* H-saturated Si(100)-2×1 (two H per dimer, one on each Si), band of the twist of CH2 bonded to C and Si (mixed with the rock of CH3 bonded to C; the lower in wavenumber of 2 such; one mode per cell) at the reacting site after the step Si-H* + Si(nPr)(OMe)3 → Si-Si(nPr)(OMe)2* + MeOH, simulation cell of 1.2 nm²: DFT (PBEsol) (remark: not checked against measurements; the product may have lower forms; rough, from few k-points) IR intensity per cell summed over both in-plane directions 13 km/mol